Relaxed structures from a DFT study of interstitial H near the interface of GeO2 on Ge(001)

They can include metastable forms and reference structures, such as a clean host or a free molecule. Learned potentials proposed many of the starting structures, and made any amorphous part.

A periodic cell (Ge124H7O63, charge -1), relaxed in r2SCAN:
194
Lattice="11.3532 0 0 0 11.3532 0 0.4811 -0.3806 28.5721" pbc="T T T"
H 4.252 9.391 0.03
O 4.908 4.884 0.139
O 5.733 0.547 0.497
O 8.558 8.183 0.797
O 3.114 2.87 0.895
H 11.068 5.447 1
Ge 7.115 1.334 1.291
Ge 1.969 7.476 1.251
Ge 9.709 9.464 1.306
Ge 1.862 1.693 1.375
Ge 10.116 4.386 1.549
Ge 3.792 9.217 1.458
Ge 4.222 4.07 1.555
Ge 7.385 7.111 1.656
Ge 8.535 11.185 2.636
Ge 2.874 5.683 2.748
Ge 0.142 8.41 2.656
Ge 2.953 11.213 2.659
Ge 0.125 2.775 2.757
Ge 5.86 2.787 2.821
Ge 5.673 8.39 2.827
Ge 8.677 5.614 3.041
Ge 4.409 1.264 4.131
Ge 10.009 1.276 4.072
Ge 1.471 9.899 4.138
Ge 1.497 4.223 4.192
Ge 7.133 9.864 4.169
Ge 7.206 4.163 4.314
Ge 4.346 6.943 4.265
Ge 10.165 7.063 4.27
Ge 2.969 2.744 5.523
Ge 8.659 2.695 5.603
Ge 2.913 8.449 5.577
Ge 8.628 8.474 5.573
Ge 5.791 11.272 5.64
Ge 11.411 11.271 5.578
Ge 0.149 5.599 5.69
Ge 5.758 5.56 5.695
Ge 1.521 1.348 6.959
Ge 10.055 4.147 7.033
Ge 7.223 7.033 7.005
Ge 4.355 9.84 7.017
Ge 10.021 9.864 7.044
Ge 7.23 1.317 7.052
Ge 4.348 4.117 7.059
Ge 1.562 7.024 7.071
Ge 2.933 -0.073 8.395
Ge 11.493 2.745 8.439
Ge 8.624 5.594 8.411
Ge 5.798 8.432 8.438
Ge 11.456 8.43 8.448
Ge 8.63 -0.085 8.493
Ge 5.802 2.729 8.46
Ge 2.967 5.58 8.479
Ge 4.352 1.315 9.849
Ge 7.222 4.189 9.842
Ge 1.55 9.852 9.834
Ge 10.084 1.334 9.882
Ge 1.539 4.153 9.892
Ge 4.411 7.001 9.88
Ge 10.033 6.993 9.86
Ge 7.2 9.841 9.896
Ge 8.669 2.806 11.249
Ge 5.742 -0.098 11.284
Ge 11.51 -0.111 11.277
Ge 2.978 2.733 11.308
Ge 5.814 5.568 11.299
Ge 11.458 5.582 11.28
Ge 8.628 8.408 11.303
Ge 2.983 8.452 11.259
Ge 7.175 1.408 12.58
Ge 1.552 7.023 12.638
Ge 1.586 1.268 12.724
Ge 4.387 4.17 12.738
Ge 10.073 4.175 12.747
Ge 7.209 6.98 12.734
Ge 10.096 9.825 12.689
Ge 4.355 9.846 12.767
Ge 8.601 -0.018 13.901
Ge 5.825 2.744 14.142
Ge 11.534 2.699 14.095
Ge 2.932 5.621 14.088
Ge 5.761 8.387 14.15
Ge 11.554 8.4 14.133
Ge 8.661 5.616 14.174
Ge 2.96 -0.112 14.27
Ge 7.297 9.874 15.327
Ge 10.037 1.258 15.398
Ge 1.598 4.133 15.499
Ge 4.495 1.274 15.632
Ge 7.242 4.176 15.573
Ge 4.252 7.037 15.613
Ge 10.16 6.982 15.586
Ge 1.538 9.776 15.735
Ge 9.159 8.975 16.594
Ge 8.906 2.88 16.816
Ge 10.892 10.787 16.751
Ge 5.991 -0.207 16.894
Ge 3.324 3.042 16.897
Ge 11.325 5.268 16.911
Ge 5.633 5.49 16.873
O 10.047 4.116 17.321
Ge 2.934 8.389 17.292
O 4.509 4.243 17.479
H 6.869 0.649 17.806
O 6.35 6.506 18.156
O 8.421 8.881 18.215
H 0.556 5.593 18.263
O 10.857 0.161 18.384
O 8.45 2.169 18.381
O 2.538 2.46 18.375
Ge 4.669 9.752 18.393
O 2.098 7.35 18.546
O 3.935 -0.23 19.246
O 10.671 7.464 19.337
O 6.801 4.005 19.564
O 5.528 8.809 19.636
O 1.159 9.647 19.593
Ge 6.367 7.278 19.738
Ge 9.231 8.426 19.696
Ge 0.973 7.921 19.786
Ge 8.27 3.067 19.869
Ge 11.197 10.762 19.923
Ge 2.669 3.004 20.032
O 9.707 3.984 20.21
O 3.852 4.28 20.154
O 1.164 3.754 20.455
O 7.969 7.502 20.453
O 9.813 9.851 20.542
Ge 5.497 4.48 20.667
Ge 4.032 0.25 20.915
O 5.629 6.202 20.911
O 0.457 0.637 20.956
O 3.077 1.695 21.103
O 8.034 2.012 21.238
O 5.686 0.679 21.297
Ge 11.024 3.819 21.353
O 1.266 7.517 21.458
O 3.546 10.225 21.86
Ge 6.519 1.98 22.117
O 5.761 3.556 22.117
O 10.964 5.335 22.176
O 10.782 2.577 22.543
O 5.752 8.445 22.586
Ge 11.601 1.028 22.664
Ge 0.51 6.665 22.814
Ge 4.462 9.514 23.169
O 10.597 -0.237 23.283
O 1.743 1.078 23.526
O 7.818 6.46 23.683
O 10.564 7.509 23.683
O 6.753 1.717 23.808
O 1.843 6.194 23.846
Ge 6.251 7.263 23.807
O 4.838 6.215 24.058
O 3.291 8.616 24.103
O 8.028 10.569 24.073
O 5.074 10.87 24.075
O 3.52 3.202 24.235
Ge 6.625 0.131 24.55
H 4.4 2.984 24.558
Ge 9.337 6.643 24.641
Ge 3.288 6.919 24.56
Ge 9.598 -0.27 24.726
Ge 2.285 2.124 24.85
O 0.901 3.209 24.998
O 10.127 5.126 25.025
O 6.312 8.373 25.174
H 9.58 1.057 25.455
O 10.002 9.708 25.725
Ge 11.265 4.207 26.002
O 2.973 1.199 26.126
O 6.753 0.488 26.25
O 8.823 7.357 26.166
O 1.204 10.574 26.16
O 3.113 6.742 26.293
Ge 7.223 7.961 26.6
O 0.481 7.796 26.751
Ge 11.363 9.487 26.793
O 10.325 3.005 26.869
O 4.358 10.587 27.105
Ge 2.564 -0.216 27.217
O 0.872 5.127 27.156
O 6.35 6.594 27.252
Ge 1.703 6.682 27.362
Ge 6.017 10.82 27.467
O 7.062 9.371 27.617
O 8.011 4.301 27.682
H 2.422 9.885 28.203
Ge 9.285 3.225 28.255
O 1.699 0.874 28.408
Ge 6.874 5.413 28.438
O 10.813 9.856 28.43
O 8.584 1.635 28.565

A periodic cell (Ge124H7O63, charge +1), relaxed in r2SCAN:
194
Lattice="11.3532 0 0 0 11.3532 0 0.4811 -0.3806 28.5721" pbc="T T T"
O 8.373 1.875 -0.002
H 4.342 9.291 0.043
O 4.932 4.923 0.121
O 5.836 0.578 0.53
O 3.161 2.813 0.791
O 8.602 8.257 0.797
H 11.184 5.411 1
Ge 7.251 1.343 1.3
Ge 2.073 7.412 1.291
Ge 1.981 1.639 1.44
Ge 4.272 4.021 1.497
Ge 10.212 4.361 1.531
Ge 3.879 9.171 1.478
Ge 9.739 9.446 1.46
Ge 7.46 7.095 1.629
Ge 0.257 8.377 2.675
Ge 3.076 11.178 2.704
Ge 8.576 11.199 2.73
Ge 0.194 2.742 2.758
Ge 5.945 2.797 2.788
Ge 2.952 5.606 2.768
Ge 5.744 8.336 2.839
Ge 8.76 5.598 3.01
Ge 4.521 1.263 4.139
Ge 10.093 1.269 4.112
Ge 1.557 4.184 4.209
Ge 7.173 9.818 4.203
Ge 1.552 9.892 4.161
Ge 7.277 4.169 4.3
Ge 4.41 6.897 4.275
Ge 10.222 7.046 4.269
Ge 3.046 2.721 5.532
Ge 8.717 2.696 5.606
Ge 2.981 8.417 5.583
Ge 8.692 8.448 5.59
Ge 0.131 11.253 5.604
Ge 5.831 5.539 5.707
Ge 0.211 5.582 5.69
Ge 5.858 11.258 5.664
Ge 1.593 1.333 6.972
Ge 10.111 4.141 7.039
Ge 7.284 7.016 7.021
Ge 4.411 9.822 7.024
Ge 7.3 1.308 7.06
Ge 4.414 4.101 7.067
Ge 1.621 7.004 7.076
Ge 10.083 9.846 7.054
Ge 2.991 -0.092 8.405
Ge 0.199 2.735 8.439
Ge 8.682 5.58 8.422
Ge 5.855 8.419 8.444
Ge 8.693 -0.097 8.498
Ge 5.862 2.711 8.466
Ge 3.026 5.564 8.483
Ge 0.161 8.41 8.454
Ge 7.275 4.176 9.845
Ge 1.601 9.837 9.837
Ge 4.407 1.3 9.851
Ge 10.142 1.325 9.884
Ge 1.592 4.143 9.894
Ge 4.464 6.99 9.883
Ge 10.088 6.981 9.865
Ge 7.253 9.834 9.897
Ge 8.718 2.793 11.248
Ge 0.21 -0.121 11.277
Ge 5.79 -0.111 11.285
Ge 3.031 2.723 11.304
Ge 5.863 5.554 11.297
Ge 11.508 5.57 11.282
Ge 3.033 8.441 11.261
Ge 8.677 8.397 11.297
Ge 7.213 1.403 12.575
Ge 1.601 7.014 12.636
Ge 1.64 1.262 12.718
Ge 4.434 4.16 12.737
Ge 10.117 4.167 12.744
Ge 7.251 6.976 12.725
Ge 10.141 9.815 12.68
Ge 4.398 9.839 12.769
Ge 8.638 -0.028 13.88
Ge 5.863 2.733 14.147
Ge 11.584 2.692 14.08
Ge 2.98 5.613 14.083
Ge 0.242 8.39 14.123
Ge 5.799 8.374 14.144
Ge 8.696 5.611 14.161
Ge 3.007 -0.11 14.272
Ge 7.33 9.869 15.307
Ge 10.076 1.252 15.361
Ge 1.64 4.128 15.486
Ge 7.274 4.18 15.567
Ge 4.292 7.028 15.615
Ge 10.196 6.972 15.568
Ge 4.534 1.273 15.653
Ge 1.572 9.779 15.718
Ge 9.183 8.958 16.568
Ge 10.909 10.777 16.712
Ge 8.959 2.884 16.772
Ge 6.043 -0.217 16.894
Ge 3.348 3.05 16.911
Ge 11.367 5.266 16.892
Ge 5.657 5.474 16.888
O 10.117 4.089 17.313
Ge 2.968 8.403 17.273
O 4.513 4.259 17.519
H 6.928 0.628 17.807
H 0.599 5.619 18.239
O 6.382 6.46 18.189
O 8.418 8.852 18.179
O 10.845 0.177 18.336
O 8.474 2.16 18.324
O 2.522 2.508 18.387
Ge 4.712 9.74 18.382
O 2.115 7.408 18.555
O 3.968 -0.236 19.228
O 10.686 7.494 19.328
O 6.762 3.933 19.546
O 5.513 8.773 19.649
O 1.149 9.719 19.642
Ge 9.22 8.425 19.667
Ge 8.263 3.038 19.808
Ge 6.376 7.255 19.752
Ge 0.977 7.985 19.769
Ge 11.136 10.792 19.882
Ge 2.637 3.018 20.051
O 9.658 4.017 20.167
O 3.865 4.237 20.268
O 1.155 3.817 20.492
O 7.977 7.508 20.46
O 9.771 9.867 20.508
Ge 5.529 4.445 20.701
Ge 3.988 0.266 20.886
O 11.627 0.717 20.934
O 5.682 6.167 20.957
O 2.928 1.632 21.071
O 8.053 1.936 21.148
Ge 10.973 3.9 21.303
O 5.622 0.683 21.351
O 1.258 7.562 21.448
O 3.478 10.278 21.876
Ge 6.578 1.939 22.089
O 10.868 5.407 22.144
O 5.878 3.543 22.162
Ge 11.332 1.088 22.61
O 10.72 2.717 22.561
O 5.662 8.452 22.565
Ge 0.421 6.74 22.755
O 10.185 -0.081 23.173
Ge 4.398 9.542 23.152
O 3.429 2.917 23.602
O 10.456 7.582 23.608
O 1.343 1.019 23.707
O 6.985 1.559 23.73
O 7.684 6.446 23.666
Ge 6.096 7.208 23.744
O 1.678 6.296 23.897
H 3.94 3.641 23.985
O 4.648 6.178 23.959
O 3.199 8.674 24.084
O 5.008 10.848 24.154
Ge 3.166 6.987 24.529
O 7.936 10.377 24.503
Ge 6.563 0.113 24.598
Ge 2.132 2.309 24.586
Ge 9.222 6.736 24.555
Ge 9.517 -0.235 24.775
O 1.004 3.608 24.875
O 9.98 5.247 25.098
O 6.031 8.254 25.166
H 9.495 1.049 25.579
O 10.391 9.845 25.613
Ge 11.219 4.351 25.95
O 2.837 1.633 26.047
O 8.755 7.655 25.986
O 6.488 0.644 26.267
O 3.042 6.82 26.274
O 1.701 10.337 26.35
Ge 7.109 7.992 26.5
O 10.406 3.024 26.779
Ge 11.589 9.541 26.782
Ge 2.709 0.234 27.054
O 0.782 5.218 27.177
O 6.463 6.531 27.197
O 0.459 7.884 27.159
O 4.218 10.79 27.43
Ge 1.744 6.671 27.456
O 6.919 9.417 27.506
Ge 5.968 10.914 27.521
O 8.01 4.129 27.736
Ge 9.405 3.171 28.225
Ge 6.951 5.37 28.418
O 10.778 10.053 28.404
H 10.404 10.952 28.391
O 1.789 0.611 28.5

A periodic cell (Ge124H7O63, net moment 1 μB), relaxed in r2SCAN:
194
Lattice="11.3532 0 0 0 11.3532 0 0.4811 -0.3806 28.5721" pbc="T T T"
O 1.276 0.832 0.033
O 5.006 4.836 0.15
H 4.366 9.345 0.124
H 11.348 10.997 0.19
O 5.768 0.531 0.547
O 3.131 2.783 0.792
O 8.691 8.27 0.808
H 11.177 5.369 0.972
Ge 2.041 7.428 1.239
Ge 7.173 1.345 1.297
Ge 1.986 1.613 1.514
Ge 4.242 4.003 1.519
Ge 10.198 4.331 1.518
Ge 3.871 9.161 1.546
Ge 9.826 9.432 1.53
Ge 7.504 7.136 1.646
Ge 8.592 11.222 2.692
Ge 0.186 2.745 2.782
Ge 5.899 2.775 2.833
Ge 2.926 5.628 2.757
Ge 0.286 8.33 2.764
Ge 3.109 11.174 2.761
Ge 5.782 8.364 2.857
Ge 8.774 5.592 3.009
Ge 10.091 1.261 4.13
Ge 4.509 1.26 4.212
Ge 1.576 4.181 4.225
Ge 7.215 9.833 4.213
Ge 1.568 9.884 4.204
Ge 7.276 4.162 4.301
Ge 4.433 6.887 4.263
Ge 10.225 7.014 4.319
Ge 3.042 2.722 5.576
Ge 8.72 2.695 5.615
Ge 3.008 8.404 5.593
Ge 8.703 8.446 5.614
Ge 0.138 11.253 5.628
Ge 5.844 5.538 5.717
Ge 0.225 5.559 5.723
Ge 5.884 11.248 5.691
Ge 1.588 1.331 7.009
Ge 7.286 7.014 7.043
Ge 4.427 9.809 7.043
Ge 7.309 1.311 7.084
Ge 4.421 4.108 7.091
Ge 10.116 4.128 7.063
Ge 1.637 7.001 7.092
Ge 10.092 9.842 7.079
Ge 2.997 -0.102 8.42
Ge 8.689 5.579 8.439
Ge 8.702 -0.097 8.52
Ge 0.197 2.728 8.473
Ge 5.867 2.714 8.486
Ge 3.037 5.569 8.508
Ge 0.177 8.408 8.471
Ge 5.859 8.409 8.472
Ge 4.41 1.296 9.866
Ge 10.143 1.32 9.916
Ge 1.595 4.147 9.914
Ge 7.28 4.177 9.866
Ge 4.464 6.991 9.916
Ge 10.098 6.979 9.881
Ge 1.61 9.833 9.861
Ge 7.256 9.832 9.916
Ge 0.213 -0.128 11.301
Ge 5.791 -0.112 11.305
Ge 3.03 2.718 11.317
Ge 8.719 2.796 11.273
Ge 5.865 5.551 11.32
Ge 11.513 5.572 11.306
Ge 3.035 8.443 11.293
Ge 8.681 8.395 11.311
Ge 7.212 1.404 12.595
Ge 1.638 1.261 12.739
Ge 1.596 7.018 12.666
Ge 7.255 6.975 12.743
Ge 10.137 9.809 12.702
Ge 4.429 4.155 12.752
Ge 10.117 4.169 12.768
Ge 4.397 9.843 12.795
Ge 8.635 -0.031 13.899
Ge 11.58 2.69 14.102
Ge 2.972 5.606 14.101
Ge 5.854 2.729 14.161
Ge 8.697 5.615 14.186
Ge 5.802 8.374 14.16
Ge 11.583 8.387 14.153
Ge 3.003 -0.107 14.295
Ge 7.322 9.872 15.329
Ge 10.07 1.249 15.384
Ge 1.629 4.129 15.511
Ge 7.261 4.18 15.574
Ge 4.287 7.026 15.62
Ge 10.187 6.972 15.612
Ge 4.526 1.275 15.675
Ge 1.556 9.786 15.736
Ge 9.171 8.968 16.596
Ge 8.931 2.875 16.781
Ge 10.9 10.784 16.753
Ge 3.338 3.051 16.929
Ge 11.349 5.249 16.929
Ge 5.645 5.471 16.897
Ge 6.019 11.125 16.918
O 10.091 4.072 17.332
Ge 2.943 8.386 17.265
O 4.499 4.263 17.541
H 6.894 0.6 17.854
O 6.382 6.452 18.198
O 8.384 8.883 18.202
O 8.423 2.138 18.322
H 0.574 5.552 18.291
O 10.831 0.18 18.385
O 2.509 2.496 18.402
Ge 4.668 9.728 18.387
O 2.078 7.361 18.517
O 3.911 -0.257 19.239
O 10.633 7.472 19.283
O 6.715 3.912 19.549
O 1.124 9.664 19.59
Ge 0.932 7.932 19.726
Ge 9.189 8.417 19.675
O 5.477 8.762 19.651
Ge 8.206 2.999 19.815
Ge 6.348 7.251 19.757
Ge 11.139 10.75 19.907
Ge 2.608 3.009 20.065
O 9.618 3.947 20.176
O 3.808 4.259 20.271
O 1.106 3.759 20.513
O 7.945 7.505 20.472
O 9.772 9.831 20.54
Ge 5.479 4.438 20.697
Ge 3.939 0.236 20.899
O 11.683 0.608 21.005
O 5.656 6.158 20.957
O 2.94 1.646 21.1
O 7.981 1.899 21.154
Ge 10.922 3.822 21.326
O 5.58 0.628 21.365
O 1.184 7.51 21.404
O 3.409 10.255 21.884
Ge 6.504 1.914 22.092
O 5.809 3.52 22.148
O 10.799 5.345 22.134
O 5.611 8.453 22.538
O 10.657 2.608 22.553
Ge 11.36 1.014 22.668
Ge 11.718 6.682 22.723
Ge 4.332 9.508 23.157
O 10.286 -0.19 23.305
O 7.641 6.428 23.588
O 10.417 7.541 23.586
O 1.418 1.008 23.7
O 6.874 1.567 23.746
O 3.458 2.909 23.744
Ge 6.052 7.177 23.684
O 1.663 6.198 23.786
O 4.622 6.127 23.86
H 3.949 3.639 24.14
O 3.143 8.601 24.062
O 4.926 10.815 24.167
Ge 9.162 6.689 24.512
Ge 3.128 6.896 24.464
O 7.867 10.403 24.46
Ge 6.474 0.106 24.606
Ge 2.102 2.308 24.648
Ge 9.418 -0.178 24.826
O 0.888 3.545 24.811
O 9.873 5.162 24.997
O 5.971 8.194 25.127
H 9.317 1.19 25.461
Ge 11.101 4.29 25.894
O 8.683 7.602 25.941
O 10.124 10.018 25.941
O 2.692 1.682 26.185
O 3.007 6.609 26.18
O 6.396 0.637 26.272
O 1.605 10.388 26.28
Ge 7.044 7.969 26.471
O 11.782 7.799 26.608
O 10.313 2.961 26.743
Ge 11.543 9.489 26.719
Ge 2.634 0.202 27.08
O 0.639 5.171 27.108
Ge 1.63 6.634 27.315
O 6.377 6.566 27.256
O 6.875 9.416 27.443
O 4.149 10.755 27.399
Ge 5.903 10.892 27.528
O 8.097 4.316 27.673
Ge 9.347 3.191 28.207
Ge 6.952 5.411 28.448
O 8.616 1.603 28.516
O 11.23 9.853 28.529

A periodic cell (Ge124H7O63, charge -1), relaxed in r2SCAN:
194
Lattice="11.3532 0 0 0 11.3532 0 0.4811 -0.3806 28.5721" pbc="T T T"
O 8.159 2.035 0.039
O 4.903 4.734 0.045
H 4.301 9.339 0.094
O 5.861 0.572 0.615
O 8.354 7.972 0.798
Ge 9.593 9.301 0.807
O 3.149 2.797 0.872
H 11.123 5.429 1.097
Ge 7.286 1.318 1.422
Ge 1.963 1.598 1.416
Ge 1.955 7.481 1.386
Ge 4.262 4.013 1.536
Ge 3.836 9.154 1.525
Ge 10.15 4.368 1.605
Ge 7.279 6.943 1.77
Ge 11.382 8.515 2.598
Ge 8.704 11.026 2.579
Ge 3.012 11.144 2.746
Ge 0.14 2.691 2.754
Ge 2.915 5.632 2.762
Ge 5.917 2.772 2.854
Ge 5.678 8.333 2.93
Ge 8.702 5.56 3.127
Ge 10.015 1.193 4.088
Ge 4.464 1.247 4.17
Ge 1.529 4.157 4.186
Ge 1.464 9.821 4.165
Ge 7.198 9.862 4.16
Ge 4.343 6.89 4.334
Ge 10.218 7.07 4.264
Ge 7.234 4.12 4.392
Ge 8.702 2.641 5.637
Ge 3 2.707 5.553
Ge 2.921 8.408 5.624
Ge 8.658 8.444 5.581
Ge 0.096 11.239 5.604
Ge 0.167 5.555 5.677
Ge 5.832 11.223 5.66
Ge 5.791 5.534 5.751
Ge 1.551 1.31 6.988
Ge 7.263 7.019 7.034
Ge 4.386 9.801 7.042
Ge 7.264 1.272 7.079
Ge 4.375 4.083 7.095
Ge 10.088 4.113 7.052
Ge 1.572 6.97 7.092
Ge 10.05 9.83 7.063
Ge 2.966 -0.107 8.418
Ge 8.662 5.569 8.429
Ge 0.175 2.717 8.462
Ge 5.838 2.691 8.483
Ge 2.99 5.548 8.508
Ge 5.835 8.406 8.468
Ge 11.478 8.391 8.468
Ge 8.665 11.231 8.52
Ge 4.383 1.282 9.87
Ge 10.121 1.306 9.901
Ge 1.568 4.124 9.922
Ge 7.257 4.162 9.857
Ge 4.44 6.973 9.9
Ge 10.062 6.964 9.888
Ge 1.579 9.816 9.851
Ge 7.233 9.812 9.925
Ge 0.192 -0.14 11.297
Ge 5.771 -0.125 11.306
Ge 3.015 2.708 11.327
Ge 8.706 2.782 11.264
Ge 5.846 5.539 11.315
Ge 11.492 5.56 11.308
Ge 3.014 8.424 11.282
Ge 8.66 8.382 11.326
Ge 7.206 1.388 12.589
Ge 1.624 1.247 12.739
Ge 1.589 6.998 12.671
Ge 7.234 6.961 12.748
Ge 10.13 9.797 12.706
Ge 4.422 4.143 12.759
Ge 10.105 4.155 12.768
Ge 4.383 9.821 12.79
Ge 8.627 -0.044 13.901
Ge 11.578 2.683 14.108
Ge 2.975 5.593 14.119
Ge 5.864 2.721 14.159
Ge 8.686 5.605 14.182
Ge 5.79 8.364 14.172
Ge 11.587 8.384 14.157
Ge 2.996 -0.127 14.291
Ge 7.327 9.854 15.34
Ge 10.068 1.237 15.377
Ge 1.64 4.108 15.532
Ge 7.268 4.172 15.583
Ge 4.287 7.017 15.649
Ge 10.182 6.966 15.598
Ge 4.541 1.25 15.654
Ge 1.565 9.775 15.756
Ge 9.183 8.958 16.61
Ge 8.952 2.874 16.779
Ge 10.905 10.783 16.755
Ge 3.378 3.016 16.924
Ge 11.36 5.263 16.917
Ge 5.665 5.467 16.919
Ge 6.036 11.119 16.926
O 10.119 4.069 17.324
Ge 2.965 8.395 17.303
O 4.524 4.241 17.538
H 6.917 0.618 17.837
O 6.412 6.42 18.238
O 8.422 8.872 18.227
O 8.46 2.158 18.336
H 0.57 5.633 18.269
O 10.822 0.214 18.369
O 2.671 2.381 18.424
Ge 4.717 9.708 18.417
O 2.12 7.42 18.607
O 3.955 11.057 19.291
O 10.705 7.536 19.361
O 6.761 3.901 19.606
O 1.15 9.768 19.608
Ge 9.237 8.456 19.713
O 5.511 8.726 19.681
Ge 8.287 3.042 19.819
Ge 6.402 7.224 19.799
Ge 0.991 8.038 19.81
Ge 11.152 10.843 19.918
Ge 2.702 2.982 20.059
O 9.667 4.046 20.137
O 1.16 3.735 20.32
O 3.87 4.263 20.284
O 8 7.519 20.499
O 9.792 9.904 20.546
Ge 5.53 4.413 20.76
Ge 4.049 0.227 20.936
O 0.353 0.757 20.956
O 5.735 6.13 21.016
O 3.078 1.664 21.15
O 8.124 1.952 21.175
Ge 11.039 3.959 21.215
O 5.721 0.598 21.322
O 1.28 7.723 21.506
O 11.001 5.526 21.912
O 3.511 10.295 21.975
Ge 6.647 1.857 22.097
O 5.797 3.404 22.18
O 10.827 2.852 22.532
Ge 11.372 1.2 22.621
O 5.711 8.471 22.635
Ge 0.458 6.79 22.759
O 10.096 0.15 23.103
Ge 4.432 9.531 23.244
H 4.092 3.167 23.455
O 3.181 3.451 23.599
O 10.425 7.548 23.553
O 1.367 1.135 23.735
O 7.029 1.504 23.742
O 7.705 6.455 23.708
Ge 6.134 7.232 23.829
O 1.698 6.298 23.884
O 4.711 6.182 23.985
O 3.245 8.622 24.136
O 5.088 10.849 24.204
O 8.043 10.304 24.461
Ge 6.683 0.042 24.638
Ge 2.16 2.46 24.597
Ge 9.239 6.749 24.593
Ge 3.201 6.92 24.565
Ge 9.64 -0.31 24.735
O 0.962 3.622 25.038
O 9.994 5.235 25.039
O 10.743 9.753 25.151
O 6.101 8.267 25.256
H 9.59 0.856 25.696
O 3.105 1.764 25.911
O 8.799 7.659 26.038
O 2.017 10.495 26.022
Ge 11.172 4.421 26.055
O 6.685 0.605 26.292
O 3.071 6.686 26.291
Ge 0.483 9.803 26.499
Ge 7.159 7.971 26.614
Ge 2.93 0.333 26.899
O 10.384 3.088 26.881
O 0.707 8.164 27.029
O 0.626 5.437 27.229
O 6.42 6.566 27.316
O 4.378 10.854 27.381
Ge 1.751 6.798 27.478
O 7.023 9.419 27.585
Ge 6.116 10.938 27.585
O 11.053 10.883 27.643
O 8.067 4.316 27.692
H 11.741 0.105 28.035
O 1.961 0.672 28.346
Ge 9.332 3.244 28.292
Ge 6.855 5.321 28.488
